Simulation summary

When Ba₃AgUS₆ in R3̄c is calculated with r2SCAN+rVV10, the nearest neighbours (U–S) is 2.61 Å, the nearest neighbours (Ag–S) is 2.87 Å and the nearest neighbours (Ba–S) is 3.15 Å.

We ran r2SCAN+rVV10 on C₄H₁₄CdCl₂N₂O₅S in P2₁ and found that its nearest neighbours (H–O) is 0.97 Å, its nearest neighbours (N–H) is 1.04 Å, its nearest neighbours (H–C) is 1.09 Å, its nearest neighbours (O–S) is 1.47 Å, its nearest neighbours (H–Cl) is 2.25 Å and its nearest neighbours (Cd–O) is 2.31 Å.

When Ni₂InTaO₆ in R3 is calculated with r2SCAN+U, the nearest neighbours (Ta–O) is 1.93 Å, the nearest neighbours (Ni–O) is 2.02 Å and the nearest neighbours (In–O) is 2.09 Å.

When NdPdP in P6₃/mmc is calculated with r2SCAN, the nearest neighbours (Pd–P) is 2.43 Å and the nearest neighbours (Nd–Pd) is 3.13 Å.